Ta4Co5 in I4/mmm by r2SCAN -> average volume per atom 14 Å^3/atom